{"formula": "pyrite-type MnTe2", "sg": "Pa-3", "xc": "DFT (PBEsol)", "cell length a [angstrom]": 6.367, "measured": "a = 6.951 Å (pyrite)"}